Simulation summary

We ran r2SCAN+rVV10 on Au$_\text{Cd}$ in CdSiP$_2$ [No. 122] (1/10 substitution) and found that its substitution energy is 1.09 eV.
We ran DFT-LDA on P$_\text{Sb}$ (6-fold site) in yttrium palladium antimonide YPd$_6$Sb$_4$ [No. 187] (1/12 substitution) (remark: doubtful: it includes the strain energy of another functional's geometry) and found that its substitution energy is -0.42 eV.
When Ni$_\text{Pt}$ in intermetallic Ta$_5$VPt$_2$ [No. 115] (1/8 substitution) is calculated with PET-OMat-S (machine-learned potential), the substitution energy is 1.45 eV.
When Ga substituting for W in NbW2MoS8 [Imm2] (1 in 4) is calculated with HSE06+D3(BJ) (remark: doubtful: it includes the strain energy of another functional's geometry), the substitution energy is 4.91 eV.